Within B3LYP-D4/C-PCM with 12 explicit outer waters, [Ti(C2H4NO2)(OH)3(H2O)] dissolved in water (octahedral, singlet, ligand bound by 1 O on N and 1 carbonyl O, protonated at amide N; ligand, in any protonation state: acetohydroxamate) is found to have a mean bond length from Ti to the ligand's O on N of 2.033 Å, a mean bond length from Ti to the ligand's carbonyl O of 2.145 Å, an average Ti–OH bond length of 1.853 angstrom, a Ti–water bond distance (avg.) of 2.200 angstrom, a number of hydrogen bonds accepted from the solute by outer-shell water molecules of 6 and a number of hydrogen bonds donated to the solute by outer-shell water molecules of 5. Within r2SCAN+rVV10, an isolated slab with 8 metal-atom layers built from bulk ferroelectric Pca21 HfO2 in the (110) orientation (polar axis c, with 1 × (3 O replaced by 2 N) on each face per 36 Å² cell) (remark: not checked against measurements) is found to have a ⟨d_bond⟩ in cation layer 1 from the surface (both faces averaged) of 2.061 angstrom, a ⟨d_bond⟩ in cation layer 2 from the surface (both faces averaged) of 2.133 angstrom, a ⟨d_bond⟩ in cation layer 3 from the surface (both faces averaged) of 2.139 angstrom and a ⟨d_bond⟩ in cation layer 4 from the surface (both faces averaged) of 2.124 angstrom. A Ga atom (bonded to 4 O; 3.26 Å from the defect) at an O vacancy holding one H (charge -1; as H on metal; the missing O was bonded to 2 In and 1 Ga; nearest metals Ga at 1.6 Å, In at 2.3 Å, Ga at 3.3 Å, In at 3.6 Å and In at 3.7 Å) in low-density non-crystalline InGaZnO4 (mass density 4.75 g/cm³) was studied in HSE06 on r2SCAN geometries (remark: such values missed their lab check; a learned potential made the glass; metals trap two of the electrons, and in HSE06 such forms are almost never as stable as charge +1), where its ⁷¹Ga QCC (C_Q) equals 14.6 MHz. Within r2SCAN+rVV10, atomic H adsorbed on graphite(0001) (coverage 0.77 per nm²) is found to have a shortest H-C bond length between adsorbate and surface of 1.12 angstrom. The reaction O-SiH(NMe2)2* + OH → O-Si(NMe2)2(OH)* + H (ligand's substitution by a radical; following O-H* + SiH(NMe2)3 → O-SiH(NMe2)2* + HNMe2; the grafted Si is bonded to one O of the surface) on hydroxylated α-cristobalite SiO2(101) with 4.9 single silanols per nm² (1.63 nm² cell) was studied in HSE06-D3(BJ)//r2SCAN+rVV10 (remark: not checked against measurements; the surface has already gained unpaired spins), where its adsorption energy before reaction (negative if bound) equals -1.51 eV. the reaction AlCl2F* → AlClF* + Cl* on Al-terminated Al3Ta(110) was studied in r2SCAN+rVV10//rev-vdW-DF2 (remark: the same calculation in rev-vdW-DF2 missed its lab check), where its E_TS − E_IS, with the adsorbed reactant as initial state equals 0.73 eV and its transition-state energy referenced to the vapour-phase reactant equals -1.85 eV. Within PBEsol, Sm-doped tetragonal (P42/nmc) Hf0.5Zr0.5O2 with Sm on 6.25% of cation sites and compensating vacancies on 1.56% of O sites (stress-free, one quasi-random Hf15Zr15Sm2O63 cell) (remark: the same calculation in r2SCAN+rVV10 missed its lab check; the tetragonal cell is distorted, and is tetragonal only on average) is found to have an orientationally averaged static dielectric constant, clamped cell of 38.6, a lowest eigenvalue of the clamped static dielectric tensor of 23.7, an intermediate principal value of the clamped static dielectric tensor of 41.9 and a largest principal static dielectric constant at fixed strain of 50.3. Within r2SCAN-D4//ωB97X-D3(BJ), the gas-phase dissociative ionization e⁻ + BMe3 → BMe2⁺ + CH3 + 2 e⁻ (remark: not checked against measurements) is found to have a thermochemical onset at 0 K of 10.18 eV. CH3N(CH2)CH2O* dissociation to CH3N(CH2)CHO* + H* at the (111) surface of copper was studied in harmonic transition-state theory on RPBE//rev-vdW-DF2, where its base-10 logarithm of the forward reaction rate constant in s⁻¹ at 200 °C equals 9.4, its base-10 logarithm of the forward reaction rate constant in s⁻¹ at 300 °C equals 10.2, its base-10 logarithm of the forward reaction rate constant in s⁻¹ at 400 °C equals 10.7 and its log10 of the reverse rate coefficient in s⁻¹ per surface site at 300 °C, for unit coverages of the reacting species equals 5.3. Within harmonic transition-state theory on rev-vdW-DF2, the reaction Ru(C6H6)* → Ru* + C6H6* on Ru/Si-terminated CsCl-type RuSi(110) (remark: this method missed its lab check on barriers; only an estimate, as no saddle converged) is found to have a base-10 logarithm of the forward reaction rate constant in s⁻¹ at 200 °C of -6.4, a base-10 logarithm of the forward reaction rate constant in s⁻¹ at 300 °C of -2.9, a base-10 logarithm of the forward reaction rate constant in s⁻¹ at 400 °C of -0.5 and a log10 of the reverse rate coefficient in s⁻¹ per surface site at 300 °C, for unit coverages of the reacting species of 11.7. ZrO2 (polar orthorhombic, No. 29) doped with Sc and V on 9.38% and 9.38% of the cation sites respectively (stress-free, one quasi-random Zr26Sc3V3O64 cell, single domain, axis 1 the long one and 3 along the polarization as counted from fluorite) was studied in PBEsol (remark: not checked against measurements), where its elastic constant C44 equals 67 GPa, its elastic constant C55 equals 38 GPa and its elastic constant C66 equals 62 GPa. Within r2SCAN, V_O + H near the interface of a-SiO2 on a-InGaZnO4 (model 2) (0.5 Å into the amorphous InGaZnO4 from interface 2) (remark: one site in one model; the glass itself may hold the carrier; the passivant doesn't stay bonded at the defect; includes a wider rearrangement of the stack; the same calculation in HSE06 missed its lab check) is found to have a trap energy E_T − E_V for the +3/+1 transition, with respect to the a-InGaZnO4 valence band of 1.39 eV. Within RPBE + transition-state theory with a kT/h prefactor, a Ge3≡Ge• dangling bond near the Al2O3/Ge(001) interface (0.6 Å into the Ge from interface 2, the lower (001) face of Ge against Al2O3, total charge 0, reaction: Ge• + H2 → Ge-H + H) (remark: one path at one site in one model; the released atom ends up bonded, not free; an end point may not be fully relaxed; not checked against measurements) is found to have a log10(k_forward [s⁻¹]), ZPE included, at 125 °C of -5.1 and a log10(k_forward [s⁻¹]), ZPE included, at 400 °C of 2.5. The reaction AlH3(NMe3) → AlH2(NMe3)* + H* (AlH3(NMe3) = trihydrido(trimethylamine)aluminium) at a full inhibitor layer of aniline (bound by aniline → C6H6N* + ½ H2; 1.9 per nm²) on bare Ru(0001) (1.57 nm² cell) was studied in rev-vdW-DF2//r2SCAN+rVV10 (remark: not checked against measurements), where its TS energy relative to separated reactants equals -3.06 eV, its reaction barrier from the adsorbed state equals 0.16 eV and its TS energy on the inhibited surface relative to that on the uninhibited surface, each at its best site equals 0.92 eV. solid Cu(C7H10)(tfac) (C7H10 has SMILES C=C(C)C#CCC) (molecular crystal, space group P-1, 2 formula units per primitive cell) was studied in rev-vdW-DF2 (remark: this method missed its lab check on differences between like compounds; probably too high, as the crystal has no thermal expansion or disorder), where its S_gas − S_solid at 298 K and 1 bar equals 251 J/(mol K). acid hydrolysis of the Si–F bond in Si(OH)2F-F by aqueous H3O⁺ (3 further explicit waters, etchant at 1 mol/L, associative path) was studied in LC-ωPBE-D3(BJ)/SMD//B3LYP-D4 (remark: this method missed its lab check; the change with temperature is unreliable; probably too high, as the hydronium must stay beside the bond), where its log10(k_Eyring/s⁻¹) per bond at 80 °C with 1 mol/L etchant equals -2.5 and its log10(k_Eyring/s⁻¹) per bond at 160 °C with 1 mol/L etchant equals -1.8. The reaction WCl5 → WCl4* + Cl* at a full inhibitor layer of butanethiol (bound by BuSH → C4H9* + S* + ½ H2; 2.7 per nm²) on bare W(110) (1.48 nm² cell, gas at 10 Pa) was studied in transition-state theory on r2SCAN+rVV10 (remark: not checked against measurements; from a constrained structure, not a true saddle; the inhibitors move aside, over an unknown barrier; the rate leaves out the wait in a deeper state, so may be far too fast; the top may be a constrained point on the way into the layer; with estimated vibrations), where its log10 of the back-reaction rate constant in s⁻¹ at 400 °C equals 2.7. Ca-substituted m-phase HfO2 (P21/c) with a Ca cation fraction of 3.12% and a compensating O-vacancy fraction of 1.56% (clamped to the polar phase's (001) plane at +1% biaxial strain, in its own lowest orientation, one quasi-random Hf31CaO63 cell) was studied in PBEsol (remark: not checked against measurements), where its orientationally averaged static dielectric constant, clamped cell equals 18.7, its strain-clamped static relative permittivity normal to the film, longest cell axis out of plane and unique twofold axis in plane equals 15.7, its direction-averaged optical permittivity equals 4.90, its lowest eigenvalue of the clamped static dielectric tensor equals 15.4, its intermediate principal value of the clamped static dielectric tensor equals 20.3 and its largest principal static dielectric constant at fixed strain equals 20.5. Mo(CO)3 on Si-terminated Mo5Si3(110) was studied in optB88-vdW//rev-vdW-DF2 (remark: the same calculation in rev-vdW-DF2 missed its lab check), where its formation energy (reference phases: Mo(s), CH4(g), H2O(g), H2(g)) equals 3.99 eV. Al_Ge in zinc blende Ge0.5Si0.5 in F-43m (ordered model, charge -1, no free-carrier scattering, 1e20 defects/cm³) was studied in PBEsol (partly with r2SCAN force constants) + T-matrix and Boltzmann transport (remark: the same calculation in r2SCAN missed its lab check on dopants that give free carriers; the real, disordered material conducts heat much less well), where its average mass-only phonon-defect scattering rate at 0.5 THz equals 0.0047 ns⁻¹, its average mass-only phonon-defect scattering rate at 1 THz equals 0.076 ns⁻¹, its average mass-only phonon-defect scattering rate at 1.5 THz equals 0.41 ns⁻¹, its average mass-only phonon-defect scattering rate at 2 THz equals 1.7 ns⁻¹, its average mass-only phonon-defect scattering rate at 3 THz equals 20 ns⁻¹ and its average mass-only phonon-defect scattering rate at 4 THz equals 49 ns⁻¹. Within collision-limit rate theory on ωB97M-V//ωB97X-D3(BJ), the gas-phase ligand exchange HfCl4 + BH3 → HfHCl3 + BH2Cl (remark: not checked against measurements; no saddle was found, and the real rate may be far lower) is found to have a common logarithm of an upper bound on the second-order rate coefficient in cm³ molecule⁻¹ s⁻¹ at 100 °C in the infinite-pressure limit of -21.4, a common logarithm of an upper bound on the second-order rate coefficient in cm³ molecule⁻¹ s⁻¹ at 200 °C in the infinite-pressure limit of -18.5, a common logarithm of an upper bound on the second-order rate coefficient in cm³ molecule⁻¹ s⁻¹ at 300 °C in the infinite-pressure limit of -16.6 and a common logarithm of an upper bound on the second-order rate coefficient in cm³ molecule⁻¹ s⁻¹ at 400 °C in the infinite-pressure limit of -15.3. isolated Na atom on defective free-standing ML 1T-ZrS2 (one V_S, upper S sublayer) was studied in rev-vdW-DF2 on r2SCAN+rVV10 geometries (remark: the same calculation in r2SCAN+rVV10 missed its lab check), where its energy at the top of the pass-through barrier, relative to the atom far from the sheet equals 0.74 eV and its E_TS for penetration vs. adatom on the pristine sheet equals 3.19 eV. Within DD-r2SCAN, a vacancy of Hf in HfSiO4 in I41/amd (net spin 1 μB at charge -3 and 0 μB at charge -4) (remark: one charge is never the lowest (negative U)) is found to have a total mass-weighted distortion ΔQ (-3/-4) of 2.70 amu^½ Å and a maximum displacement of any atom between the q = -3 and q = -4 geometries of 0.18 angstrom. An O atom (neighbours Ga at 1.87 Å (which has 4 O), Zn at 1.95 Å (4 O), Zn at 2.03 Å (5 O), Zn at 2.20 Å (5 O); 3.74 Å from the defect) at an O vacancy (charge +2; the missing O was bonded to 1 In, 1 Ga and 1 Zn; nearest metals Ga at 1.9 Å, In at 2.1 Å, Zn at 2.3 Å, Zn at 3.2 Å and Zn at 3.3 Å) in amorphous In-Ga-Zn-O (In:Ga:Zn = 1:1:4) (1 eV broadening, energy scale calibrated to ZnO's measured peak) was studied in LAK with a full core hole on r2SCAN geometries (remark: such values missed their lab check; a learned potential made the glass; includes a lasting rearrangement of the glass), where its oxygen K-edge photoabsorption onset (defined by σ reaching 0.25 Mb) equals 532.36 eV, its O K-edge XAS centroid (528–548 eV) equals 538.83 eV, its oxygen K-edge absorption peak energy (1st of 2 peaks) equals 534.4 eV and its position of the 2nd of 2 oxygen K-edge absorption peaks equals 544.8 eV.